oxygen vacancy with incorporated nitrogen near the interface between amorphous Al2O3 and the amorphous InGaZn4O7 beneath it (0.7 Å into the a-Al2O3 from interface 1) was studied in r2SCAN (remark: one site in one model; includes a wider rearrangement of the stack; a lower structure may be missing; not checked against measurements), where its E_bind of N (isolated-atom reference, positive = stable against loss of the atom), E_F at the amorphous InGaZn4O7 VBM equals 1.22 eV, its binding energy E_b referenced to an isolated N atom, positive for a bound state, for the Fermi level at the middle of the amorphous InGaZn4O7 band gap equals 2.54 eV and its binding energy of N relative to a free N atom (positive if bound), Fermi level at the CBM of amorphous InGaZn4O7 equals 3.87 eV.
Within HSE06, an O vacancy with added N near the interface of amorphous Al2O3 on amorphous InGa3Zn2O8 (0.3 Å into the amorphous InGa3Zn2O8 from interface 1) (remark: one site in one model; not checked against measurements) is found to have a N binding energy at fixed charge state q = +1 (free-atom reference, positive = bound) of 3.56 eV and a N binding energy at fixed charge state q = 0 (free-atom reference, positive = bound) of 3.53 eV.
oxygen vacancy with incorporated nitrogen near the interface between amorphous HfO2 and the amorphous InGaZn4O7 beneath it (0.6 Å into the a-InGaZn4O7 from interface 1) was studied in HSE06 (remark: one site in one model; not checked against measurements), where its N binding energy at fixed charge state q = +1 (free-atom reference, positive = bound) equals 4.09 eV and its N binding energy at fixed charge state q = 0 (free-atom reference, positive = bound) equals 4.81 eV.
oxygen vacancy with incorporated nitrogen near the interface between amorphous Al2O3 and the amorphous SiO2 beneath it (1.2 Å into the a-Al2O3 from interface 1) was studied in r2SCAN (remark: one site in one model; a nearby site is lower; a lower state of another sort isn't counted; includes a wider rearrangement of the stack; a lower structure may be missing; not checked against measurements), where its N binding energy at fixed charge state q = +2 (free-atom reference, positive = bound) equals 2.45 eV, its E_bind of N (isolated-atom reference, positive = stable against loss of the atom), E_F at the amorphous Al2O3 VBM equals 2.45 eV and its binding energy E_b referenced to an isolated N atom, positive for a bound state, for the Fermi level at the middle of the amorphous Al2O3 band gap equals 5.89 eV.
an O vacancy with added N near the interface of amorphous Al2O3 on amorphous InGaZnO4 (6.4 Å into the amorphous InGaZnO4 from interface 1) was studied in HSE06 (remark: one site in one model; includes a wider rearrangement of the stack; its depth differs with its charge; not checked against measurements), where its N binding energy at fixed charge state q = +1 (free-atom reference, positive = bound) equals 3.65 eV.
Within r2SCAN, oxygen vacancy with incorporated nitrogen near the interface between amorphous SiO2 and the amorphous InGaZnO4 beneath it (0.7 Å into the a-InGaZnO4 from interface 2) (remark: one site in one model; a lower structure may be missing; not checked against measurements) is found to have a N binding energy at fixed charge state q = +2 (free-atom reference, positive = bound) of 1.99 eV, an E_bind of N (isolated-atom reference, positive = stable against loss of the atom), E_F at the amorphous InGaZnO4 VBM of 1.99 eV, a binding energy E_b referenced to an isolated N atom, positive for a bound state, for the Fermi level at the middle of the amorphous InGaZnO4 band gap of 2.17 eV and a binding energy of N relative to a free N atom (positive if bound), Fermi level at the CBM of amorphous InGaZnO4 of 3.96 eV.
an O vacancy with one extra N atom near the interface between (001)-oriented bixbyite In2O3 and an amorphous Al2O3 overlayer (5.2 Å into the a-Al2O3 from interface 1) was studied in HSE06 (remark: one site in one model; the defect moves or rebonds away from this site; includes a wider rearrangement of the stack; not checked against measurements), where its N binding energy at fixed charge state q = +1 (free-atom reference, positive = bound) equals 4.36 eV.
Within HSE06, oxygen vacancy with incorporated nitrogen near the interface between amorphous Al2O3 and the amorphous In3GaZn2O8 beneath it (0.4 Å into the a-In3GaZn2O8 from interface 1) (remark: one site in one model; not checked against measurements) is found to have a N binding energy at fixed charge state q = +1 (free-atom reference, positive = bound) of 2.88 eV and a N binding energy at fixed charge state q = 0 (free-atom reference, positive = bound) of 3.81 eV.
oxygen vacancy with incorporated nitrogen near the interface between amorphous HfO2 and the amorphous In3GaZn2O8 beneath it (6.4 Å into the a-In3GaZn2O8 from interface 1) was studied in r2SCAN (remark: one site in one model; a lower structure may be missing; not checked against measurements), where its binding energy of N relative to a free N atom (positive if bound), Fermi level at the CBM of amorphous In3GaZn2O8 equals 2.51 eV.
an O vacancy with added N near the interface of amorphous HfO2 on amorphous In2O3 (0.0 Å into the amorphous HfO2 from interface 1) was studied in HSE06 (remark: one site in one model; a lower structure may be missing; includes a wider rearrangement of the stack; not checked against measurements), where its N binding energy at fixed charge state q = +2 (free-atom reference, positive = bound) equals 2.32 eV, its E_bind of N (isolated-atom reference, positive = stable against loss of the atom), E_F at the amorphous In2O3 VBM equals 5.74 eV and its binding energy E_b referenced to an isolated N atom, positive for a bound state, for the Fermi level at the middle of the amorphous In2O3 band gap equals 3.71 eV.
oxygen vacancy with incorporated nitrogen near the interface between amorphous HfO2 and the amorphous InGa3Zn2O8 beneath it (6.3 Å into the a-InGa3Zn2O8 from interface 1) was studied in HISS (remark: one site in one model; not checked against measurements), where its N binding energy at fixed charge state q = +1 (free-atom reference, positive = bound) equals 4.28 eV, its N binding energy at fixed charge state q = 0 (free-atom reference, positive = bound) equals 3.96 eV and its binding energy of N relative to a free N atom (positive if bound), Fermi level at the CBM of amorphous InGa3Zn2O8 equals 5.45 eV.